First-principles data

Task: estimate the DFT (r2SCAN) result for Ni6GeS2 (I4mm).
Answer: volume per atom 12 Å^3/atom

Task: estimate the DFT (r2SCAN) result for Ir1 O6 Ru1 V1 (P42nm).
Answer: ΔE vs. competing phases 32 meV atom⁻¹ and density of states at the Fermi level 0.21 per eV per atom

Q: What does r²SCAN+U give for greenalite (Fe3Si2O5(OH)4) (P31m)?
A: The volume per atom is 10 Å^3/atom.

Q: What does DFT (r2SCAN) give for Na2MgPdH6 (Fm-3m)?
A: The ρ is 2.92 g/cm^3, the cohesive energy E_c is 2.40 eV/atom and the density of states at the Fermi level is 0.153 per eV per atom.

Task: estimate the DFT (r2SCAN) result for Pr4Cu2O7 (C2/m).
Answer: ΔE_f -2.9 eV/atom

Q: What does r²SCAN+rVV10 give for Gd1 K1 Si1 Te4 (P21)?
A: The volume per atom is 34 Å^3/atom.

Task: estimate the DFT (r2SCAN) result for WMo2Rh6Zn (P21/m) (no spin).
Answer: ρ 12.43 g/cm^3, cohesive energy E_c 5.56 eV/atom and density of states at the Fermi level 0.55 per eV per atom

Q: What does DFT (r2SCAN) give for As1 K1 Pt1 (P63/mcm)?
A: The magnetic moment per atom is 0.0 μ_B/atom.

Task: estimate the DFT (r2SCAN) result for B2 N4 Sc3 (P-1).
Answer: bulk modulus B 178 GPa

Task: estimate the DFT (r2SCAN) result for Ba1 Bi2 Hg2 (P-3m1).
Answer: ρ 9.03 g/cm^3, ΔE vs. competing phases 76 meV atom⁻¹, cohesive energy E_c 1.91 eV/atom and density of states at the Fermi level 0.18 per eV per atom

Q: What does DFT (r2SCAN) give for TaNbCr4 (F-43m)?
A: The ρ is 9.73 g/cm^3, the ΔE vs. competing phases is 105 meV atom⁻¹, the cohesive energy E_c is 4.62 eV/atom and the density of states at the Fermi level is 0.89 per eV per atom.

Task: estimate the hybrid DFT (HSE06) result for Cr1 Mg3 N4 (I-42m).
Answer: calculated band gap 2.6 eV

Task: estimate the r²SCAN+rVV10 result for tiemannite (HgSe).
Answer: magnetic moment per atom 0.0 μ_B/atom

Q: What does DFT (r2SCAN) give for Cu2 Te1 (P-3m1)?
A: The ΔE_f is 0.0 eV/atom.
When Cu2 Te1 (phase not stated) is measured, the formation enthalpy is -10 kcal/mol (298 K).

Q: What does r²SCAN+D4 give for Bi6 Li1 Rh2 (R-3)?
A: The magnetic moment per atom is 0.0 μ_B/atom.

Task: estimate the DFT (r2SCAN) result for Al1 Nb1 Ti1 (P63/mmc).
Answer: ρ 5.56 g/cm^3, ΔE vs. competing phases -21 meV atom⁻¹, cohesive energy E_c 5.27 eV/atom and density of states at the Fermi level 0.40 per eV per atom